First-principles data

PbSnZr6 [Pm-3]; MACE-MPA-0 (machine-learned potential); frequency of the lowest Γ-point optical mode (negative values denote imaginary frequencies): 76.02 1/cm
BiSeO [I4/mmm]; MACE-MPA-0 (machine-learned potential); frequency of the lowest Γ-point optical mode (negative values denote imaginary frequencies): 41.96 1/cm
InAlSb2 [R3m], +2% biaxial strain in the (0001) plane; r²SCAN; frequency of the lowest Γ-point optical mode (negative values denote imaginary frequencies): 42.88 1/cm
SnAlLiSc [Pmmm]; GGA-PBEsol; frequency of the lowest Γ-point optical mode (negative values denote imaginary frequencies): 138.4 1/cm
CdKRbTe [F-43m]; optB88-vdW; frequency of the lowest Γ-point optical mode (negative values denote imaginary frequencies): 46.43 1/cm
Sc5Sb4Se [I4/m]; PET-OMAD-S (machine-learned potential); frequency of the lowest Γ-point optical mode (negative values denote imaginary frequencies): 59.85 1/cm
Co5Ir2 [R-3m]; PET-OMat-S (machine-learned potential); frequency of the lowest Γ-point optical mode (negative values denote imaginary frequencies): 48.15 1/cm
AuCsTeSe2 [C2/c]; PET-OMat-S+D3(BJ) (machine-learned potential); frequency of the lowest Γ-point optical mode (negative values denote imaginary frequencies): 26.98 1/cm